Computed values

theta-Al2O3, magnesium–fluorine defect pair (Mg_Al–F_O), in its lowest form at each charge by r2SCAN (remark: not checked against measurements) => defect relaxation volume in charge state -2 at E_F = E_VBM 10.3 Å^3, ΔV_rel (q = -2, E_F = E_C) -4.1 Å^3, biaxial strain coefficient of the formation energy ((001) plane, tensile strain positive) in charge state -2, Fermi energy at the valence-band maximum -130 meV/%, strain coefficient of the formation energy for uniaxial stress along [100], tension positive, charge state q = -2, E_F = VBM -24 meV/%
elementary step *HCOOH → *HCOO + *H on Ru(0001) in the presence of 1.9 adsorbed MeCp per nm², 1.59 nm² cell by harmonic transition-state theory on r²SCAN+rVV10//rev-vdW-DF2 (remark: the same calculation in rev-vdW-DF2 missed its lab check on clean surfaces' barriers; any barrier to entering the layer is left out) => base-10 logarithm of the reaction probability per incident gas molecule at 300 °C, if not blocked by the layer 0.0
single Mg adatom on bare CoSi2(111), ending in a Si-Co-Si trilayer by r²SCAN+rVV10 => minimum adatom–Co distance at the TS of the lowest-barrier hop 2.44 Å, z_TS − z_top(clean) for the lowest-barrier hop 1.68 Å, q_Bader(TS), lowest-barrier hop 1.33 e, size of the adatom's Hirshfeld spin moment at the activated state of the easiest hop 0.00 μB
Al2O3/Al0.25Ga0.75N(0001), N atom (bonded to 1 Al at 1.90 Å and 3 Ga at 1.96 to 1.97 Å; 3.5 Å from the defect's centre; 3.5 Å into the Al0.25Ga0.75N from the interface at the N face (000-1) of Al0.25Ga0.75N) at an N dangling bond (backed by three Ga) with S in place of the N (charge 0; 0.5 Å into the Al0.25Ga0.75N from the interface at the N face (000-1) of Al0.25Ga0.75N) in a stack by r²SCAN ΔSCF on HSE06 geometries (remark: atoms' shifts narrowly missed their lab check; one small model of the interface; the glass has partly ordered) => N 1s binding energy shift referenced to the average in the interior of defect-free Al0.25Ga0.75N 0.19 eV
GaF3(01-12) at its fivefold site, ligand transfer F* + GeCl4 → Cl* + GeFCl3, which hands Cl to a top Ga atom (originally bonded to 5 F), 2.01 nm² cell by ωB97M-V//r²SCAN+rVV10 (remark: not checked against measurements) => E_ads of the reactant prior to reaction (more negative = stronger binding) -0.75 eV, reaction energy to the adsorbed products, referenced to the separated reactants, excluding desorption -0.81 eV
amorphous Al2O3 on amorphous In3GaZn2O8, O atom (bonded to 3 Al at 1.79 to 1.92 Å; 2.7 Å from the defect's centre; 5.4 Å into the amorphous Al2O3 from the other interface) at an O vacancy with added F (charge +1; 5.1 Å into the amorphous Al2O3 from the interface) in a stack by r²SCAN ΔSCF on HSE06 geometries (remark: atoms' shifts narrowly missed their lab check; one small model of the interface) => defect-induced shift in the O 1s binding energy of the same atom 0.82 eV
monoclinic ZrO2 [P21/c], yttrium–aluminum defect pair (Y_Zr–Al_Zr), charge -1, spin 1/2, about C1 symmetry, nucleus: O with 1 Al at 1.89 Å, 1 Zr at 2.17 Å and 1 Y at 2.57 Å, with the most spin by r²SCAN on HSE06 geometries (remark: this charge is never the stable one) => eQV_zz/h at the ¹⁷O nucleus -8.78 MHz, site spin magnetisation (Voronoi-cell integration) 0.535 electrons
InGaZnO4 in non-crystalline form, reaction Ga-O + CH3OH → Ga-OCH3 + H-O of one molecule with one Ga-O bond, at one 1.84 Å bond picked for a low product, with the attacked Ga bonded to 4 O, and the leaving O to 2 Ga and 1 Zn at angles of 111° and 123° to the bond by r²SCAN on r²SCAN+rVV10 geometries (remark: barely checked against measurements; a learned potential made the glass; other bonds change too; probably about 0.2 eV too low, to judge by coupled cluster on molecules; the search is unsure in glasses with a metal) => energy of the activated complex relative to the free gas and the bare glass 1.69 eV
amorphous SiO2 with 1.4 free OH per nm², etch step (*O)3SiF + HF(g) → (*O)2SiF2 + *OH (HF breaking the Si-O back bond, with a neighbouring group of the surface as the proton's relay), at the Si that starts bonded to F at 1.58, O at 1.63, O at 1.63 and O at 1.65 Å, whose 1.63 Å bond breaks, 1.45 nm² cell by RPBE//r²SCAN+rVV10 (remark: not checked against measurements; one patch of a glass that a learned potential made; one site of one small amorphous model; the surface is metastable, as it has a lower form) => E_ads = E(surface + reactant) − E(surface) − E(reactant) -0.31 eV, reaction energy from separated reactants to product at the most favorable site found -1.53 eV
rocksalt-structured Al0.67Sc0.33N with 4.17% of its cation sites taken by Mg and 4.17% by Ti, stress-free, one quasi-random Al28Sc16Ti2Mg2N48 cell by HSE06 on r²SCAN+rVV10 geometries (remark: the same calculation in r2SCAN+rVV10 missed its lab check) => total energy relative to the wurtzite structure 71.0 meV per formula unit
one extra Ni atom in phosphosilicate glass whose P:Si atomic ratio is 1:8, mean over cells' lowest sites by PBEsol on r²SCAN geometries (remark: not checked against measurements; the glass is a bond-switching model) => trap level E_t − E_v (2+/+) 0.79 eV
(2×1)-reconstructed Si(100) carrying one Cl on every dimer atom, etch step (*Si)2(*SiCl)SnCl + Cl(g) → Sn-Cl-Si, with the radical bridging the two atoms whose bond has parted (Cl• breaking the Sn-Si back bond, from the Sn side; Sn in place of the reacting Si atom), 1.18 nm² cell by HSE06-D3(BJ)//r²SCAN+rVV10 (remark: not checked against measurements; other bonds change too; without the halogen atom's spin-orbit coupling) => reaction energy ΔE_r from the isolated reactants to the product -1.13 eV
ZrSi2 [Cmcm], vacancy-mediated migration of nickel, on Zr's site, paired with a vacancy of Zr, axes c < a < b by r2SCAN (remark: not checked against measurements; activation energies built on it missed their lab check) => migration barrier E_m (∥ [100]) 3.72 eV, upper bound on E_m for in-plane migration in (010) 3.99 eV, upper bound on the barrier to 3D long-range migration, E_m 5.02 eV, highest transition-state energy among the impurity hops, referenced to the ground-state impurity–vacancy complex 2.02 eV
AlN (10-10) face with all top aluminum sites singly occupied by OH and all top nitrogen sites singly occupied by hydrogen, surface O atom (bonded to H and Al, and to Hf of the adsorbate; donating an H bond to O; 0.1 Å above the adsorbate-free surface's top heavy atom) beside intact adsorbed Hf(NMe2)4, coverage 1.08 per nm² by HSE06 ΔSCF on r²SCAN+rVV10 geometries (remark: its lab check passed, but had no case like this; the surface is metastable, as it has a lower form; at best metastable, as a reacted form is lower) => O 1s binding energy (referenced to the vacuum level of the adsorbate-free surface, calibrated to one measured line) 536.31 eV
Si2N2O [Cmc21], cleavage along the (100) plane, sinoite structure, axes c < b < a, a cut that shares one atomic plane's atoms between the two sides, with O outermost on both sides by r2SCAN (remark: this cut was chosen for its relaxed work, and a flat one may break fewer bonds; on a k-mesh that may miss the band edges) => calculated band gap at a rigid opening of 1.4 Å 1.25 eV, calculated band gap at a rigid opening of 1.9 Å 0.54 eV, calculated band gap at a rigid opening of 2.6 Å 0.08 eV, calculated band gap at a rigid opening of 3.6 Å 0.00 eV
substrate-free HfO2 film with a thickness of 6 cation layers, cut parallel to the (100) plane of the polar Pca21 crystal, polar axis c, 1×2 cell, bare, doped with 1 Ca for Hf and 1 O vacancy per 51 Å² cell, dopants in the middle layers by PBEsol on r²SCAN+rVV10 geometries (remark: not checked against measurements; the doped film is only metastable; includes a rearrangement of a face) => Ca solution energy with rock-salt CaO as the Ca source and monoclinic HfO2 as the sink 1.151 eV per Ca, absolute change in vacuum-level offset upon doping 0.48 eV